DFT results

We ran RPBE//r2SCAN+rVV10 on the reaction N (adatom) + Ge (top layer) → N (top layer) + Ge (adatom) (an adatom's exchange into the top layer) on unpassivated, adsorbate-free Ge(001) surface, 2×1 (2.56 nm² supercell) (remark: not checked against measurements; its electronic state is in doubt) and found that its ΔEr (product at best site found) is -0.29 eV.
When a phosphorus substitutional on boron (P_B) in cubic BAs (+1 charge state with 1 unpaired e⁻) is calculated with r2SCAN + T-matrix (remark: not checked against measurements; leaves out scattering by the defect's spin or reorientation; rough, as its electronic state depends on the k-points), the phonon-scattering resonance frequency f_res is 2.5 THz.
We ran RPBE ΔSCF on r2SCAN+rVV10 geometries on a C atom (bonded to 3 H and C) of intact adsorbed acetic acid on bare Al(111) (coverage 0.91 per nm²) (remark: not checked against measurements) and found that its work-function-corrected C 1s BE shift (adsorbate-free surface Φ added) relative to C bonded to 3 H and C in gas-phase AcOH is -2.40 eV.
When the gas-phase reaction Ti(tBu)(NMe2)3 → Ti(NMe2)3 + tBu is calculated with ωB97M-V//PBE0-D3(BJ) (remark: unsure, as CCSD(T) disagrees), the DH_298 (bond dissociation enthalpy) is 215.1 kJ mol⁻¹, the Gibbs energy change on reaction at 298 K and 1 bar is 153 kJ mol⁻¹, the Gibbs energy change on reaction at 500 K and 1 bar is 111 kJ mol⁻¹ and the Gibbs energy change on reaction at 700 K and 1 bar is 70 kJ mol⁻¹.
When monoclinic (P21/c) HfO2 with Ti on 3.12% of the cation sites (stress-free, one quasi-random Hf31TiO64 cell) is calculated with r2SCAN+rVV10, the angle between the a and c axes of the monoclinic cell (β) is 99.3 degrees and the average volume per cation is 34.10 Å^3.
When F-substituted InGaZnO4 (R3m, 6.25% of the O sublattice, 3.1×10²¹ cm⁻³) (crystal with Ga and Zn in separate layers, periodic array of neutral dopants, site beside 1 Ga and 3 Zn, at the undoped r2SCAN lattice, site symmetry 3m, no spin-orbit coupling) is calculated with HSE06 on r2SCAN geometries (remark: not checked against measurements; another form is close in energy, and other methods may prefer it), the εF − εc is 2.091 eV.
We ran r²SCAN on a tin substitutional on yttrium (Sn_Y) in cubic Y2O3 [Ia-3] (charge +1, on the Y site with 6 O at 2.28 Å, atom: Y with 6 O at 2.24 to 2.38 Å, 3.5 Å from the defect) and found that its ground-state q_Bader(Y) is 2.20 e and its defect-induced change in the Bader charge on yttrium is 0.00 e.
When the carbon-depositing step CH2C* → CH2* + C* on the (211) face of rhodium is calculated with RPBE//rev-vdW-DF2, the ETS − EIS, with the adsorbed reactant as initial state is 1.27 eV.
We ran r2SCAN+rVV10 on a bilayer of MoSSe (S-Mo-Se from the bottom) in AbA CaC stacking (stacking sequence read from the bottom up, capital letters denote anions) and found that its perpendicular distance between facing atomic planes of neighbouring layers is 3.203 angstrom, its interlayer shear frequency ωS in the rigid-layer model is 17.3 cm^-1 and its rigid-layer breathing mode frequency is 31.7 cm^-1.
We ran RPBE + transition-state theory with r2SCAN vibrations on the Ru adatom on Ru/Si-terminated CsCl-type RuSi(211) (ideal cut) (remark: the same calculation in r2SCAN missed its lab check on pure metals' adatoms; its lowest form is Ru on Si's site plus Si adatom; a lower path may exist; uses lower magnetic states in which it wasn't relaxed; this ideal face wouldn't be stable in equilibrium) and found that its log10[Dd (cm²/s)] across [01-1] at T = 300 °C is -15.2, its log10 of the mass-transfer surface diffusivity δs·Ds in cm^3/s across [01-1] at 100 °C, stoichiometric composition is -56.7, its log10 of the mass-transfer surface diffusivity δs·Ds in cm^3/s across [01-1] at 300 °C, stoichiometric composition is -40.1 and its log10 of the mass-transfer surface diffusivity δs·Ds in cm^3/s across [01-1] at 400 °C, stoichiometric composition is -35.4.
We ran r²SCAN on an O atom (bonded to 3 Ga; 3.99 Å from the defect) at an O vacancy (charge +2; the missing O was bonded to 3 Ga; nearest metals Ga at 2.1 Å, Ga at 2.6 Å, Ga at 2.7 Å, Ga at 3.1 Å and Ga at 3.4 Å) in a-In-Ga-O (cation ratio In:Ga = 1:5) (remark: such values missed their lab check; a learned potential made the glass; includes a lasting rearrangement of the glass) and found that its ¹⁷O C_Q is 4.63 MHz and its quadrupole asymmetry parameter η is 0.28.
We ran r2SCAN+rVV10 on a perovskite cell of 8 BaTiO3 units with 1 of its titanium atoms replaced by germanium (space group R3m, zero stress) (remark: not checked against measurements) and found that its maximum O displacement from the ideal position is 0.05 angstrom.
When the gas-phase dissociative electron attachment e⁻ + Ta(iPr)Cl4 → TaCl4⁻ + iPr is calculated with B2GP-PLYP-D3(BJ)//ωB97X-D3(BJ) (remark: not checked against measurements; a ground state's spin is unsure), the thermochemical threshold at 0 K is 0.48 eV.
When a single gas-phase pair of neutral F and Ti atoms (lowest state found, head-on (180° c.m. scattering), c.m. energies) is calculated with scalar-relativistic CCSD(T) (remark: not checked against measurements), the closest-approach distance at 1000 eV is 0.380 angstrom and the closest-approach distance at 3000 eV is 0.2338 angstrom.
When a single gas-phase pair of neutral H and Ge atoms (lowest electronic state found, interaction energy divided by the bare nuclear Coulomb repulsion) is calculated with scalar-relativistic r2SCAN (remark: not checked against measurements), the Coulomb screening function at an internuclear distance of 0.6 Å is 0.0559, the Coulomb screening function at an internuclear distance of 0.7 Å is 0.0390, the Coulomb screening function at an internuclear distance of 0.8 Å is 0.0256, the Coulomb screening function at an internuclear distance of 0.9 Å is 0.0153, the Coulomb screening function at an internuclear distance of 1 Å is 0.00743 and the Coulomb screening function at an internuclear distance of 1.1 Å is 0.00158.
We ran r2SCAN on HSE06 geometries on an aluminum–fluorine defect pair (Al_Si–F_i) in α-quartz SiO2 [P3221] (charge +1, spin 1/2, about C1 symmetry, nucleus: Si with 4 O at 1.60 to 1.62 Å, 3.63 Å from the atom with the most spin) (remark: a lower, rearranged state exists; HSE06, which gave the structure, may spread the hole too far; the isotropic part lacks core polarization) and found that its isotropic ²⁹Si hyperfine parameter A_iso is 12.3 MHz and its axial spin-dipolar term b of the ²⁹Si A-tensor (A∥ = a_iso + 2b) is -0.40 MHz.
When SiC [P63mc] (4H polytype, in hydrostatic tension) is calculated with r²SCAN, the hydrostatic tensile stress at a mean linear strain of 0.8% is 5.17 GPa, the hydrostatic tensile stress at a mean linear strain of 2% is 12.0 GPa, the hydrostatic tensile stress at a mean linear strain of 4% is 21.2 GPa, the hydrostatic tensile stress at a mean linear strain of 6% is 28.1 GPa, the hydrostatic tensile stress at a mean linear strain of 8% is 33.1 GPa and the hydrostatic tensile stress at a mean linear strain of 10% is 36.5 GPa.
When an N atom (bonded to 3 Si, and to Hf of the surface) of intact adsorbed trisilylamine on hydroxylated monoclinic HfO2 (-111) facet with 2.3 terminal OH and 2.3 μ-OH groups per nm² (adsorbed at an areal density of 0.76/nm²) is calculated with r2SCAN ΔSCF on r2SCAN+rVV10 geometries (remark: its lab check passed, but had no case like this), the EB(N 1s) (adsorbate-free surface E_vac = 0, calibrated to one experimental line) is 402.34 eV.
We ran rev-vdW-DF2//r2SCAN+rVV10 on the reaction Ni(PEt3)* + 2 Cl* → NiCl2(PEt3)(g) at the added Ni atom (originally bonded to 4 Cl) on NiCl2(10-14) with one added NiCl2 unit (1.44 nm² cell) (remark: not checked against measurements; a structure isn't fully relaxed; another spin state is close in energy) and found that its desorption energy of the etching product is 1.42 eV.
When gaseous [LiCl]2 (name: lithium chloride dimer) is calculated with CCSD(T)//ωB97X-D3(BJ) (remark: not checked against measurements), the vertical ionization energy is 10.85 eV and the first adiabatic ionization energy is 9.51 eV.
When one In atom on free-standing monolayer 1T-PtSe2 with two Se vacancies, one in each face and as close as they can be is calculated with HSE06+rVV10 on r2SCAN+rVV10 geometries (remark: the same calculation in r2SCAN+rVV10 missed its lab check; may not be converged), the maximum binding energy over all sites, relative to the free atom (positive = bound) is 3.67 eV, the penetration transition-state energy vs. free atom is -2.71 eV, the most favourable site energy, adatom on the perfect sheet taken as zero is -1.96 eV and the energy at the top of the pass-through path measured from the adatom state on the pristine monolayer is -0.99 eV.
We ran B2GP-PLYP-D3(BJ)//ωB97X-D3(BJ) on the gas-phase dissociative ionization e⁻ + RuMeCl3 → RuCl3⁺ + CH3 + 2 e⁻ (remark: not checked against measurements; a ground state's spin is unsure) and found that its thermochemical threshold at 0 K is 11.49 eV.
We ran r2SCAN ΔSCF on r2SCAN+rVV10 geometries on a C atom (bonded to H and 2 C, and to Ni of the surface) of intact adsorbed thiophene on clean NiSi(010) surface (indexed in Pnma with b as the shortest axis) (adsorbed at an areal density of 0.89/nm²) (remark: not checked against measurements; the thin slab distorts; the surface is metastable, as it has a lower form) and found that its core-level C 1s binding-energy shift (relative to C bonded to H and 2 C in gaseous thiophene, after adding the adsorbate-free surface's work function) is -1.11 eV, its initial-state part of the C 1s shift (relative to C bonded to H and 2 C in gaseous thiophene, after adding the adsorbate-free surface's work function) is 1.91 eV and its final-state (screening) part of the C 1s shift (relative to C bonded to H and 2 C in gaseous thiophene, after adding the adsorbate-free surface's work function) is -3.02 eV.
When an interstitial oxygen atom (O_i) in zinc-blende AlAs [F-43m] (-2 charge state, excluding phonon scattering by free carriers) is calculated with HSE06 (partly with r2SCAN force constants) + T-matrix and Boltzmann transport (remark: the same calculation in r2SCAN missed its lab check on dopants that give free carriers; the defect's scattering is probably a little low), the threshold defect concentration (10% decrease in lattice thermal conductivity κ_lat, 300 K) is 2.8e+18 cm⁻³ and the threshold defect concentration (50% decrease in lattice thermal conductivity κ_lat, 300 K) is 3.8e+19 cm⁻³.